First-principles data

Crystal	Space group	Functional	Cell volume per atom [Å3/atom]
Co4Ta6TiV	Amm2	LDA	14.3